[HSE06 ΔSCF on r2SCAN+rVV10 geometries] amorphous SiO2 with 4.1 OH groups/nm², Sn atom (in Br2Sn; bonded to 2 Br, and to 2 O of the surface) of the adsorbed product of the step O-H* + O-SnBr3* → (O)2SnBr2* + HBr (earlier: SnBr4 binds at O-H and loses Br as HBr), coverage 0.69 per nm² (remark: its lab check passed, but had no case like this; one small patch, and a learned potential made the glass; the surface is metastable, as it has a lower form; its calibration, in a metal, may not carry over; the product may have lower forms): Sn 3d5/2 BE (vs. E_vac of the adsorbate-free surface, one-point calibration to experiment) = 494.41 eV
[harmonic transition-state theory on rev-vdW-DF2] the reaction NH* + O* → OH* + N* on Al/Cu-terminated θ-CuAl2(101) (remark: this method missed its lab check on barriers; the surface itself rearranges; a lower minimum than the products' lies just after the saddle): log10(k_rev/s⁻¹) at 300 °C, per site at unit coverages = 7.4